Computed values

CdClF (P4/nmm)
functional: r2SCAN+D4
crystallographic density Dx: 5.53 g/cm^3
energy relative to the most stable decomposition products: 66 meV/atom

La₈NiIr₅ (I4̄)
functional: r²SCAN
crystallographic density Dx: 9.78 g/cm^3
energy relative to the most stable decomposition products: 7 meV/atom
E_coh: 5.80 eV per atom
D(EF): 0.52 per eV per atom

Pb₈Ti₈O₂₃ (Pmm2)
functional: r²SCAN
crystallographic density Dx: 7.51 g/cm^3
energy relative to the most stable decomposition products: 67 meV/atom
E_coh: 5.69 eV per atom

Ti2GeO6 (P42/mnm)
functional: r²SCAN
crystallographic density Dx: 4.84 g/cm^3
energy relative to the most stable decomposition products: 33 meV/atom
E_coh: 6.14 eV per atom

In4GeSb2Te (I-42m)
functional: r²SCAN
crystallographic density Dx: 5.51 g/cm^3
energy relative to the most stable decomposition products: -1 meV/atom
E_coh: 2.85 eV per atom

Ba₄PtZn₃ (Pmm2)
functional: r²SCAN
crystallographic density Dx: 5.74 g/cm^3
energy relative to the most stable decomposition products: 40 meV/atom
E_coh: 2.65 eV per atom
D(EF): 0.87 per eV per atom

In5Bi3 (I4/mcm), no spin
functional: r2SCAN+rVV10
crystallographic density Dx: 8.85 g/cm^3
E_coh: 2.58 eV per atom
D(EF): 0.486 per eV per atom

ScSbS₃ (P2₁/m)
functional: r²SCAN
crystallographic density Dx: 3.61 g/cm^3
energy relative to the most stable decomposition products: 46 meV/atom
E_coh: 4.29 eV per atom